Simulation summary

Compound & Space group & Theory & Remark & Result & experimental value \\
\hline
AlFeF₅ & C2/m & r²SCAN+U & - & highest magnetic moment on any atom 3.42 μ_B; magnetic polarization J 0.00 T; energetic preference for ferromagnetism over the lowest-lying alternative ordering -1 meV per magnetic atom & - \\
VF₂ & Pmn2₁ & r²SCAN+U & - & highest magnetic moment on any atom 2.29 μ_B; magnetic polarization J 0.00 T; energetic preference for ferromagnetism over the lowest-lying alternative ordering -5 meV per magnetic atom & - \\
Ni₈FeMgHo₆Sb₈ & F4̄3m & r²SCAN & 4f moments left out; the magnetic order is undecided & highest magnetic moment on any atom 3.42 μ_B; magnetic polarization J 0.00 T; magnitude of the spin polarization at the Fermi level 0.00 %; energetic preference for ferromagnetism over the lowest-lying alternative ordering -3 meV per magnetic atom & - \\
CuTi3S6 & R-3 & HSE & - & highest magnetic moment on any atom 0.13 μ_B; magnetic polarization J 0.03 T & - \\
CrTiHfC₃ & P6̄m2 & r²SCAN & - & highest magnetic moment on any atom 1.13 μ_B; magnetic polarization J 0.00 T; magnitude of the spin polarization at the Fermi level 0.00 %; energetic preference for ferromagnetism over the lowest-lying alternative ordering -59.6 meV per magnetic atom & - \\
L12 Zn₃Ti & Pm3̄m & r²SCAN & - & highest magnetic moment on any atom 0.70 μ_B; magnetic polarization J 0.00 T; magnitude of the spin polarization at the Fermi level 0.00 %; energetic preference for ferromagnetism over the lowest-lying alternative ordering -26 meV per magnetic atom & - \\
NiCsO₂ & Cmce & r²SCAN+U & - & highest magnetic moment on any atom 1.80 μ_B; magnetic polarization J 0.00 T; energetic preference for ferromagnetism over the lowest-lying alternative ordering -28.8 meV per magnetic atom & - \\
ilmenite-type MnNiO₃ & - & r²SCAN+U & - & highest magnetic moment on any atom 2.57 μ_B; magnetic polarization J 0.25 T; energetic preference for ferromagnetism over the lowest-lying alternative ordering -62.1 meV per magnetic atom & ordered moment = 2.2 μB (for Mn, neutron diffraction), saturation magnetisation = 0.126 T (ilmenite, 298 K) \\
La4TiNb3VO15 & C2/m & r²SCAN & - & highest magnetic moment on any atom 1.83 μ_B; magnetic polarization J 0.00 T; magnitude of the spin polarization at the Fermi level 0.00 %; energetic preference for ferromagnetism over the lowest-lying alternative ordering -24 meV per magnetic atom & - \\
NiTe2O5 & C2/c & r²SCAN+U & - & highest magnetic moment on any atom 1.72 μ_B; magnetic polarization J 0.00 T; energetic preference for ferromagnetism over the lowest-lying alternative ordering -4 meV per magnetic atom & - \\
CuTiO3 & Imm2 & r²SCAN+U & - & highest magnetic moment on any atom 0.69 μ_B; magnetic polarization J 0.00 T; energetic preference for ferromagnetism over the lowest-lying alternative ordering -1 meV per magnetic atom & - \\
Ag3NiCoMnO6 & C2 & r²SCAN+U & - & highest magnetic moment on any atom 2.72 μ_B; magnetic polarization J 0.00 T; energetic preference for ferromagnetism over the lowest-lying alternative ordering -8 meV per magnetic atom & - \\
olivine-type Mn₂GeTe₄ & - & r²SCAN & - & highest magnetic moment on any atom 4.41 μ_B; magnetic polarization J 0.00 T; energetic preference for ferromagnetism over the lowest-lying alternative ordering -56 meV per magnetic atom & - \\
MgCu₇Ge₈O₂₄ & P2/m & r²SCAN & - & highest magnetic moment on any atom 0.68 μ_B; magnetic polarization J 0.00 T; energetic preference for ferromagnetism over the lowest-lying alternative ordering -27 meV per magnetic atom & - \\
GaCoFe₂ & F4̄3m & OFR2 & - & highest magnetic moment on any atom 2.57 μ_B; magnetic polarization J 1.38 T; magnitude of the spin polarization at the Fermi level 40 %; energetic preference for ferromagnetism over the lowest-lying alternative ordering 76 meV per magnetic atom & GaCoFe2 (L2_1, Fm-3m): saturation moment per atom = 1.27 μB \\
Be₄Ti₃Si₄ & Immm & r²SCAN & the magnetic order is undecided & highest magnetic moment on any atom 0.23 μ_B; magnetic polarization J 0.07 T; magnitude of the spin polarization at the Fermi level 22 %; energetic preference for ferromagnetism over the lowest-lying alternative ordering 4 meV per magnetic atom & - \\
BeMn₂B & Amm2 & r²SCAN & - & highest magnetic moment on any atom 2.52 μ_B; magnetic polarization J 1.50 T; magnitude of the spin polarization at the Fermi level 28 %; energetic preference for ferromagnetism over the lowest-lying alternative ordering 32 meV per magnetic atom & - \\
Cd4Mn8Se3S9 & P-4m2 & r²SCAN & - & highest magnetic moment on any atom 4.17 μ_B; magnetic polarization J 0.00 T; energetic preference for ferromagnetism over the lowest-lying alternative ordering -163 meV per magnetic atom & - \\
Cd₁₃Cs₁₂Te₂₂ & P2 & r²SCAN+rVV10 & the magnetic order is undecided & highest magnetic moment on any atom 0.08 μ_B; magnetic polarization J 0.00 T; magnitude of the spin polarization at the Fermi level 47 % & - \\
CuO & P-1 & r²SCAN+U & - & highest magnetic moment on any atom 0.64 μ_B; magnetic polarization J 0.00 T; energetic preference for ferromagnetism over the lowest-lying alternative ordering -65.6 meV per magnetic atom & CuO (phase not stated): ordered moment = 0.68 μB (for Cu, very low temperature) \\
RhRuZrY₄N & I4mm & r²SCAN & the magnetic order is undecided & highest magnetic moment on any atom 0.34 μ_B; magnetic polarization J 0.00 T; magnitude of the spin polarization at the Fermi level 0.00 %; energetic preference for ferromagnetism over the lowest-lying alternative ordering -1 meV per magnetic atom & - \\
AlCoB₄ & Cmmm & r²SCAN & the magnetic order is undecided & highest magnetic moment on any atom 0.35 μ_B; magnetic polarization J 0.00 T; magnitude of the spin polarization at the Fermi level 0.00 %; energetic preference for ferromagnetism over the lowest-lying alternative ordering -3 meV per magnetic atom & - \\
Au₃GdO₆ & P3̄ & PBE0 & the magnetic order is undecided & highest magnetic moment on any atom 6.90 μ_B; magnetic polarization J 0.60 T; energetic preference for ferromagnetism over the lowest-lying alternative ordering 0.0 meV per magnetic atom & - \\
NpRb₂O₄ & I4/mmm & r²SCAN+U & - & highest magnetic moment on any atom 0.96 μ_B; magnetic polarization J 0.00 T; energetic preference for ferromagnetism over the lowest-lying alternative ordering -14 meV per magnetic atom & - \\
Al₄Fe₃Si & P4/mmm & r²SCAN & - & highest magnetic moment on any atom 0.48 μ_B; magnetic polarization J 0.00 T; energetic preference for ferromagnetism over the lowest-lying alternative ordering -123 meV per magnetic atom & - \\
CoFe₂ & Cmcm & r²SCAN & - & highest magnetic moment on any atom 3.00 μ_B; magnetic polarization J 2.49 T; magnitude of the spin polarization at the Fermi level 24 %; energetic preference for ferromagnetism over the lowest-lying alternative ordering 174 meV per magnetic atom & CoFe2 (phase not stated): saturation magnetisation = 2.43 T (298 K, saturation induction, approximate composition) \\
Fe₈MnTa₇Sb₇Te & F4̄3m & r²SCAN & - & highest magnetic moment on any atom 3.79 μ_B; magnetic polarization J 0.08 T; energetic preference for ferromagnetism over the lowest-lying alternative ordering 15 meV per magnetic atom & - \\
GeMo₂O₆ & P4₂/mnm & r²SCAN+rVV10 & - & highest magnetic moment on any atom 0.47 μ_B; magnetic polarization J 0.00 T; magnitude of the spin polarization at the Fermi level 0.00 %; energetic preference for ferromagnetism over the lowest-lying alternative ordering -24 meV per magnetic atom & - \\
VGaNa₄O₄ & R3̄m & r²SCAN+U & - & highest magnetic moment on any atom 1.77 μ_B; magnetic polarization J 0.02 T; magnitude of the spin polarization at the Fermi level 26 %; energetic preference for ferromagnetism over the lowest-lying alternative ordering -37 meV per magnetic atom & - \\
Ti₂CrMn₂O₈ & P1 & r²SCAN+U & the magnetic order is undecided & highest magnetic moment on any atom 4.02 μ_B; magnetic polarization J 0.26 T; energetic preference for ferromagnetism over the lowest-lying alternative ordering -38 meV per magnetic atom & - \\
Mn₂CoKO₆ & Cmcm & r²SCAN+U & the magnetic order is undecided & highest magnetic moment on any atom 2.66 μ_B; magnetic polarization J 0.52 T; energetic preference for ferromagnetism over the lowest-lying alternative ordering 0.0 meV per magnetic atom & - \\
IrCo₃ & Pm3̄m & r²SCAN & - & highest magnetic moment on any atom 2.14 μ_B; magnetic polarization J 1.69 T; magnitude of the spin polarization at the Fermi level 55 %; energetic preference for ferromagnetism over the lowest-lying alternative ordering 148 meV per magnetic atom & - \\